Calculated properties

GeSiTe3 (P-31m, #162) was studied in r2SCAN+rVV10 (remark: the crystal is unstable), where its energy given off on taking up O2 equals 8.97 eV per molecule.

Within r2SCAN, niobium monophosphide (NbP) (I41md, #109) is found to have an energy given off on taking up O2 of 6.66 eV per molecule and a mass that the first step takes up as O2 of 64.6 %.

Within r2SCAN, ZnIn2SnP4 (I-4, #82) is found to have an energy given off on taking up O2 of 6.39 eV per molecule and a mass that the first step takes up as O2 of 23.8 %.